First-principles data

crystal & case & method & remark & result \\
\hline
a-InGaO (In:Ga = 3:1) & O atom (bonded to 3 In and 1 Ga; to 2 In and 1 Ga without the defect; 2.52 Å from the defect) at interstitial H (charge -1; as H on metal; nearest metals In at 1.9 Å, In at 2.0 Å, Ga at 2.7 Å, In at 3.2 Å and In at 3.2 Å) & LAK on r2SCAN geometries & such values missed their lab check; a learned potential made the glass; usually not the lowest form at this charge; includes a lasting rearrangement of the glass & quadrupole coupling C_Q of ¹⁷O -1.46 MHz \\
amorphous InGaZnO_x (In/Ga/Zn molar ratio 1/4/1) & O atom (of a hydroxyl; neighbours Ga at 1.85 Å (which has 5 O), Zn at 1.94 Å (4 O); H at 0.989 Å; 0.99 Å from the defect) at an O vacancy holding two H (charge +2; as one H on metal and a hydroxyl; the missing O was bonded to 3 Ga and 1 Zn; nearest metals Ga at 1.8 Å, Ga at 2.0 Å, Ga at 2.4 Å, Zn at 2.7 Å and Ga at 3.5 Å) & HSE06 on r2SCAN geometries & such values missed their lab check; a learned potential made the glass; the sign means little, as η is near 1 & quadrupole coupling C_Q of ¹⁷O 6.08 MHz; field-gradient asymmetry η 0.91 \\
glassy Ga2O3 & O atom (of a hydroxyl; neighbours Ga at 1.86 Å (which has 4 O), Ga at 1.95 Å (5 O); H at 1.009 Å; 1.01 Å from the defect) at interstitial H (charge +1; as a hydroxyl; nearest metals Ga at 2.4 Å, Ga at 2.4 Å, Ga at 2.6 Å, Ga at 2.7 Å and Ga at 3.4 Å) & LAK on r2SCAN geometries & such values missed their lab check; a learned potential made the glass & quadrupole coupling C_Q of ¹⁷O 5.40 MHz; field-gradient asymmetry η 0.65 \\
amorphous InGaZnO_x (In/Ga/Zn molar ratio 5/1/6) & O atom (bonded to 1 In, 1 Ga and 1 Zn; 3.81 Å from the defect) at an O vacancy with one H 2.7 Å away (charge -1; as H on metal; the missing O was bonded to 2 In and 2 Zn; the metals nearest to the vacant site are In at 1.7 Å, Zn at 1.9 Å, In at 2.0 Å, Zn at 2.7 Å and Ga at 3.6 Å) & HSE06 on r2SCAN geometries & such values missed their lab check; a learned potential made the glass; it may ionize in a larger cell; metals trap two of the electrons, and in HSE06 such forms are almost never as stable as charge +1 & quadrupole coupling C_Q of ¹⁷O 4.41 MHz \\
amorphous In-Ga-Zn oxide (In:Ga:Zn = 10:1:1) & O atom (bonded to 4 In at 2.10 to 2.44 Å), defect-free, quenched sample 7 & HSE06 on r2SCAN geometries & such values missed their lab check; a learned potential made the glass & quadrupole coupling C_Q of ¹⁷O -1.94 MHz \\
amorphous InGaZnO_x (In/Ga/Zn molar ratio 2/1/2) & O atom (neighbours Ga at 1.88 Å (which has 4 O), In at 2.06 Å (4 O), In at 2.23 Å (6 O); 1.68 Å from the defect) at an O vacancy (charge +2; the missing O was bonded to 1 In, 1 Ga and 1 Zn; nearest metals Ga at 1.9 Å, Zn at 2.0 Å, In at 2.6 Å, Ga at 3.3 Å and Ga at 3.3 Å) & LAK on r2SCAN geometries & such values missed their lab check; a learned potential made the glass; includes a lasting rearrangement of the glass & quadrupole coupling C_Q of ¹⁷O 4.40 MHz; field-gradient asymmetry η 0.22 \\
amorphous In-Zn oxide (In:Zn = 5:1) & O atom (bonded to 2 In and 2 Zn; to 3 In and 1 Zn without the defect; 3.54 Å from the defect) at interstitial H (charge -1; as a hydroxyl; nearest metals In at 2.5 Å, In at 2.6 Å, In at 2.6 Å, In at 2.8 Å and In at 2.9 Å) & HSE06 on r2SCAN geometries & such values missed their lab check; a learned potential made the glass; it may ionize in a larger cell; metals trap two of the electrons, and in HSE06 such forms are almost never as stable as charge +1; the sign means little, as η is near 1 & quadrupole coupling C_Q of ¹⁷O -3.37 MHz \\
a-GaZnO (Ga:Zn = 1:5) & O atom (bonded to 2 Ga and 1 Zn at 1.82 to 1.98 Å), melt-quench model no. 3, without defects & HSE06 on r2SCAN geometries & such values missed their lab check; a learned potential made the glass & quadrupole coupling C_Q of ¹⁷O 4.82 MHz \\
amorphous In-Ga-Zn oxide (In:Ga:Zn = 4:1:1) & O atom (bonded to 2 In and 1 Ga; to 3 In and 1 Ga without the defect; 3.28 Å from the defect) at interstitial H (charge -1; as H on metal; nearest metals In at 1.8 Å, In at 2.1 Å, Zn at 3.0 Å, In at 3.1 Å and In at 3.4 Å) & HSE06 on r2SCAN geometries & such values missed their lab check; a learned potential made the glass; usually not the lowest form at this charge & quadrupole coupling C_Q of ¹⁷O 4.03 MHz \\
amorphous InGaZnO_x (In/Ga/Zn molar ratio 1/1/4) & O atom (bonded to 1 In and 3 Zn; 3.77 Å from the defect) at an O vacancy holding one H (charge +1; as H on metal; the missing O was bonded to 2 In and 2 Zn; nearest metals In at 1.9 Å, Zn at 2.0 Å, Zn at 2.2 Å, In at 3.0 Å and Ga at 3.0 Å) & r²SCAN & such values missed their lab check; a learned potential made the glass & quadrupole coupling C_Q of ¹⁷O 2.69 MHz; field-gradient asymmetry η 0.21 \\
a-InGaO (In:Ga = 1:2) & O atom (bonded to 2 In and 1 Ga; 3.76 Å from the defect) (the higher in coupling of 2 such) at interstitial H (charge +1; as a hydroxyl; nearest metals Ga at 2.2 Å, Ga at 2.4 Å, Ga at 2.5 Å, In at 2.9 Å and Ga at 3.3 Å) & LAK on r2SCAN geometries & such values missed their lab check; a learned potential made the glass & quadrupole coupling C_Q of ¹⁷O 5.52 MHz \\
amorphous InGaZnO_x (In/Ga/Zn molar ratio 1/3/6) & O atom (bonded to 1 In and 3 Zn; 3.46 Å from the defect) at an O vacancy with one H 2.3 Å away (charge -1; as H on metal; the missing O was bonded to 1 Ga and 3 Zn; the metals nearest to the vacant site are Ga at 1.5 Å, Zn at 1.7 Å, Zn at 1.7 Å, Zn at 2.6 Å and In at 3.4 Å) & HSE06 on r2SCAN geometries & such values missed their lab check; a learned potential made the glass; metals trap two of the electrons, and in HSE06 such forms are almost never as stable as charge +1 & quadrupole coupling C_Q of ¹⁷O -2.14 MHz \\
amorphous InGaZnO_x (In/Ga/Zn molar ratio 2/1/3) & O atom (bonded to 4 Zn; 3.82 Å from the defect) at interstitial H (charge -1; as a hydroxyl; nearest metals Zn at 2.5 Å, Ga at 2.7 Å, Zn at 2.7 Å, In at 2.9 Å and In at 2.9 Å) & HSE06 on r2SCAN geometries & such values missed their lab check; a learned potential made the glass; it may ionize in a larger cell; metals trap two of the electrons, and in HSE06 such forms are almost never as stable as charge +1; includes a lasting rearrangement of the glass & quadrupole coupling C_Q of ¹⁷O -1.44 MHz \\
amorphous InGaZnO_x (In/Ga/Zn molar ratio 1/2/1) & O atom (bonded to 2 In, 1 Ga and 1 Zn at 1.91 to 2.20 Å), melt-quench model no. 7, without defects & r²SCAN & such values missed their lab check; a learned potential made the glass & quadrupole coupling C_Q of ¹⁷O -2.47 MHz; field-gradient asymmetry η 0.24 \\
a-GaZnO (Ga:Zn = 5:1) & O atom (bonded to 4 Ga; to 3 Ga without the defect; 2.91 Å from the defect) at an O vacancy (charge 0; the missing O was bonded to 3 Ga; nearest metals Ga at 1.5 Å, Ga at 1.6 Å, Ga at 2.3 Å, Ga at 3.4 Å and Ga at 3.4 Å) & LAK on r2SCAN geometries & such values missed their lab check; a learned potential made the glass & quadrupole coupling C_Q of ¹⁷O 3.03 MHz \\
amorphous InGaZnO_x (In/Ga/Zn molar ratio 1/1/2) & O atom (bonded to 1 In and 2 Zn; 2.97 Å from the defect) at an O vacancy with one H 2.2 Å away (charge -1; as H on metal; the missing O was bonded to 2 Ga and 1 Zn; the metals nearest to the vacant site are Ga at 1.6 Å, Zn at 1.7 Å, Ga at 2.7 Å, Zn at 3.1 Å and Zn at 3.2 Å) & HSE06 on r2SCAN geometries & such values missed their lab check; a learned potential made the glass; metals trap two of the electrons, and in HSE06 such forms are almost never as stable as charge +1; includes a lasting rearrangement of the glass & quadrupole coupling C_Q of ¹⁷O 4.98 MHz \\
amorphous InGaZnO_x (In/Ga/Zn molar ratio 3/1/2) & O atom (bonded to 1 In, 1 Ga and 2 Zn; 3.62 Å from the defect) at an O vacancy (charge +2; the missing O was bonded to 2 In and 1 Zn; nearest metals Zn at 2.2 Å, In at 2.6 Å, In at 2.6 Å, Zn at 2.9 Å and In at 3.1 Å) & r²SCAN & such values missed their lab check; a learned potential made the glass & quadrupole coupling C_Q of ¹⁷O 3.35 MHz; field-gradient asymmetry η 0.45 \\
amorphous InGaZnO4 of low density (5.24 g/cm³) & O atom (bonded to 2 In and 1 Ga; 3.97 Å from the defect) at an O vacancy holding two H (charge 0; as two H on metals; the missing O was bonded to 1 In, 1 Ga and 1 Zn; nearest metals Ga at 1.7 Å, Zn at 2.0 Å, In at 2.6 Å, Zn at 3.0 Å and In at 3.6 Å) & LAK on r2SCAN geometries & such values missed their lab check; a learned potential made the glass; includes a lasting rearrangement of the glass & quadrupole coupling C_Q of ¹⁷O 5.51 MHz \\
a-InZnO (In:Zn = 1:2) & O atom (bonded to 3 In and 1 Zn; 3.55 Å from the defect) at interstitial H (charge +1; as a hydroxyl; nearest metals Zn at 2.3 Å, In at 2.7 Å, Zn at 2.8 Å, In at 2.9 Å and Zn at 3.0 Å) & HSE06 on r2SCAN geometries & such values missed their lab check; a learned potential made the glass; includes a lasting rearrangement of the glass & quadrupole coupling C_Q of ¹⁷O 2.92 MHz \\
a-GaZnO (Ga:Zn = 2:1) & O atom (bonded to 2 Ga and 1 Zn; to 2 Ga and 2 Zn without the defect; 2.76 Å from the defect) at an O vacancy holding two H (charge 0; as two H on metals; the missing O was bonded to 2 Ga and 2 Zn; nearest metals Ga at 2.2 Å, Ga at 2.4 Å, Zn at 2.5 Å, Zn at 2.6 Å and Ga at 3.6 Å) & HSE06 on r2SCAN geometries & such values missed their lab check; a learned potential made the glass & quadrupole coupling C_Q of ¹⁷O -3.65 MHz \\
amorphous In-Ga-Zn oxide (In:Ga:Zn = 2:1:1) & O atom (bonded to 3 In and 1 Zn at 2.05 to 2.23 Å), defect-free, quenched sample 8 & HSE06 on r2SCAN geometries & such values missed their lab check; a learned potential made the glass & quadrupole coupling C_Q of ¹⁷O -2.22 MHz \\
amorphous InGaZnO_x (In/Ga/Zn molar ratio 3/1/1) & O atom (bonded to 4 In; 3.55 Å from the defect) at interstitial H (charge +1; as a hydroxyl; nearest metals Zn at 2.4 Å, In at 2.6 Å, In at 2.7 Å, In at 2.8 Å and In at 3.4 Å) & LAK on r2SCAN geometries & such values missed their lab check; a learned potential made the glass & quadrupole coupling C_Q of ¹⁷O -1.61 MHz \\
amorphous InGaZnO_x (In/Ga/Zn molar ratio 3/2/1) & O atom (bonded to 2 In, 1 Ga and 1 Zn at 2.01 to 2.11 Å), melt-quench model no. 7, without defects & r²SCAN & such values missed their lab check; a learned potential made the glass & quadrupole coupling C_Q of ¹⁷O 2.45 MHz; field-gradient asymmetry η 0.72 \\
amorphous In-Ga-Zn oxide (In:Ga:Zn = 1:3:2) & O atom (bonded to 1 In, 1 Ga and 1 Zn; 2.74 Å from the defect) (the lower in coupling of 2 such) at an O vacancy (charge +2; the missing O was bonded to 2 Ga and 1 Zn; nearest metals Ga at 2.0 Å, Zn at 2.2 Å, Ga at 2.2 Å, Ga at 2.9 Å and Ga at 2.9 Å) & r²SCAN & such values missed their lab check; a learned potential made the glass & quadrupole coupling C_Q of ¹⁷O 5.51 MHz; field-gradient asymmetry η 0.28 \\
a-InGaO (In:Ga = 1:1) & O atom (bonded to 3 Ga at 1.88 to 1.93 Å), melt-quench model no. 7, without defects & HSE06 on r2SCAN geometries & such values missed their lab check; a learned potential made the glass & quadrupole coupling C_Q of ¹⁷O 5.28 MHz \\
amorphous InGaZnO_x (In/Ga/Zn molar ratio 5/1/3) & O atom (bonded to 2 In and 2 Zn; 3.72 Å from the defect) at an O vacancy holding one H (charge -1; as H on metal; the missing O was bonded to 2 In and 2 Zn; nearest metals Zn at 1.7 Å, Zn at 2.0 Å, In at 2.3 Å, In at 2.4 Å and Ga at 3.5 Å) & r²SCAN & such values missed their lab check; a learned potential made the glass; it may ionize in a larger cell; metals trap two of the electrons, and in HSE06 such forms are almost never as stable as charge +1 & quadrupole coupling C_Q of ¹⁷O 4.32 MHz; field-gradient asymmetry η 0.76 \\
a-InZnO (In:Zn = 2:1) & O atom (bonded to 3 In and 1 Zn; 3.25 Å from the defect) at interstitial H (charge -1; as a hydroxyl; nearest metals Zn at 2.3 Å, Zn at 2.4 Å, Zn at 2.7 Å, In at 2.7 Å and In at 3.0 Å) & HSE06 on r2SCAN geometries & such values missed their lab check; a learned potential made the glass; it may ionize in a larger cell; metals trap two of the electrons, and in HSE06 such forms are almost never as stable as charge +1; the sign means little, as η is near 1 & quadrupole coupling C_Q of ¹⁷O 1.90 MHz \\
a-InGaO (In:Ga = 2:1) & O atom (bonded to 2 In and 1 Ga; 3.36 Å from the defect) at an O vacancy (charge +2; the missing O was bonded to 3 In; nearest metals In at 2.3 Å, In at 2.6 Å, Ga at 2.9 Å, In at 3.3 Å and Ga at 3.4 Å) & LAK on r2SCAN geometries & such values missed their lab check; a learned potential made the glass & quadrupole coupling C_Q of ¹⁷O 5.57 MHz \\
a-GaZnO (Ga:Zn = 1:1) & O atom (bonded to 1 Ga and 2 Zn; to 1 Ga and 3 Zn without the defect; 2.42 Å from the defect) at interstitial H (charge -1; as a hydroxyl; nearest metals Zn at 2.3 Å, Zn at 2.4 Å, Ga at 2.6 Å, Zn at 2.9 Å and Ga at 2.9 Å) & r²SCAN & such values missed their lab check; a learned potential made the glass; metals trap two of the electrons; includes a lasting rearrangement of the glass & quadrupole coupling C_Q of ¹⁷O 5.53 MHz; field-gradient asymmetry η 0.58 \\
glassy In2O3 & O atom (bonded to 4 In; 3.27 Å from the defect) at an O vacancy (charge 0; the missing O was bonded to 4 In; nearest metals In at 1.9 Å, In at 2.1 Å, In at 2.3 Å, In at 2.8 Å and In at 3.9 Å) & LAK on r2SCAN geometries & such values missed their lab check; a learned potential made the glass; the structure isn't a minimum in HSE06; it may ionize in a larger cell & quadrupole coupling C_Q of ¹⁷O -2.29 MHz \\
amorphous In-Ga-Zn oxide (In:Ga:Zn = 2:3:1) & O atom (bonded to 1 In and 2 Ga; 2.98 Å from the defect) at an O vacancy (charge 0; the missing O was bonded to 1 In, 2 Ga and 1 Zn; nearest metals In at 1.6 Å, Ga at 1.7 Å, Ga at 2.3 Å, Zn at 2.8 Å and Ga at 3.4 Å) & LAK on r2SCAN geometries & such values missed their lab check; a learned potential made the glass & quadrupole coupling C_Q of ¹⁷O 5.34 MHz \\
amorphous Ga-Zn oxide (Ga:Zn = 1:2) & O atom (bonded to 2 Ga and 1 Zn; 3.54 Å from the defect) at interstitial H (charge -1; as a hydroxyl; nearest metals Zn at 2.4 Å, Zn at 2.6 Å, Zn at 2.6 Å, Zn at 2.6 Å and Zn at 2.7 Å) & HSE06 on r2SCAN geometries & such values missed their lab check; a learned potential made the glass; metals trap two of the electrons, and in HSE06 such forms are almost never as stable as charge +1; includes a lasting rearrangement of the glass & quadrupole coupling C_Q of ¹⁷O 5.12 MHz \\